DFT results

When monoclinic Bi2TaNbO8 in C2 is calculated with AM05, the mean electron mass is 1.32 m_e.

We ran TASK on CsSc2F7 in Cmmm (remark: doubtful) and found that its mean electron mass is 3.00 m_e.

We ran DFT (PBEsol) on Mg2MnHgTe4 in P3m1 (remark: not the ground state; doubtful: the gap is so narrow that the bands may be inverted) and found that its mean electron mass is 0.12 m_e.

When RbMgSbCl6 in P312 is calculated with DFT (r2SCAN), the mean electron mass is 1.44 m_e.

When hexagonal RbY2TlSe4 in P-6m2 is calculated with vdW-DF-C09, the mean electron mass is 0.69 m_e.

When Cs2KIrH6 in Fm-3m is calculated with DFT (r2SCAN), the mean electron mass is 0.82 m_e.

We ran HSE06+D3(BJ) on triclinic AsSe5F in P1 (remark: doubtful) and found that its mean electron mass is 0.73 m_e.

We ran r2SCAN+D4 on monoclinic BaSrCaB2O6 in Cm and found that its mean electron mass is 0.64 m_e.

We ran DFT (PBEsol) on monoclinic Rb2NaTlI4 in P2/m and found that its mean electron mass is 0.49 m_e.

When RbLi2As in Fm-3m is calculated with DFT-LDA (remark: doubtful), the mean electron mass is 0.16 m_e.

We ran r2SCAN+SOC on cubic Ba3RaF8 in Pm-3m and found that its mean electron mass is 0.50 m_e.

We ran DFT-LDA on Mg2SrO3 in P-3m1 and found that its mean electron mass is 0.69 m_e.

When tetragonal AuGaSe2 in I-42d is calculated with mBJ (remark: doubtful: the gap is so narrow that the bands may be inverted), the mean electron mass is 0.05 m_e.

We ran DFT (PBEsol) on monoclinic NaPSe3 in C2/m (remark: doubtful) and found that its mean electron mass is 0.65 m_e.

We ran DFT (PBEsol) on Cu2Ga2Se3S in C2 and found that its mean electron mass is 0.05 m_e.

We ran rVV10 on trigonal In2ZrCl6 in P-3m1 and found that its mean electron mass is 0.96 m_e.

We ran r2SCAN+D3(BJ)-ATM on Sr4AsBiO in I4mm and found that its mean electron mass is 0.26 m_e.

When rhombohedral Ca2BN2H in R-3m is calculated with HLE17, the mean electron mass is 2.41 m_e.

When monoclinic CdInGaSe2Te2 in C2 is calculated with r2SCAN+D3(BJ), the mean electron mass is 0.16 m_e.

We ran DFT (PBEsol) on rhombohedral Cs4STe in R-3m and found that its mean electron mass is 0.32 m_e.

We ran PBEsol+D3 on orthorhombic CuAlSTe in I212121 and found that its mean electron mass is 0.21 m_e.

When trigonal Cd2Mg2SSe3 in P3m1 is calculated with TASK, the mean electron mass is 0.25 m_e.

When KGaO2 in I-42d is calculated with r2SCAN+D3(BJ), the mean electron mass is 0.39 m_e.

We ran DFT (r2SCAN) on rhombohedral ZnGa4P4S in R3m and found that its mean electron mass is 0.33 m_e.